Calculated properties

LiMnS2 (space group I-42d); r2SCAN+rVV10; calculated bandgap 0.00 eV
intermetallic Co₃Ni₂Zn (space group P4/mmm, No. 123); r²SCAN; calculated bandgap 0.00 eV
yttrium lead boride (Y₂PbB₂) (space group P6̄m2, No. 187); r²SCAN; E_form -0.56 eV atom⁻¹
intermetallic ThIrAl (space group Pnma, No. 62); r²SCAN; theoretical density 12.10 g/cm³; decomposition energy ΔEd (compound minus competing phases) 17 meV per atom; energy of cohesion 6.56 eV atom⁻¹; total DOS at the Fermi energy 0.53 per eV per atom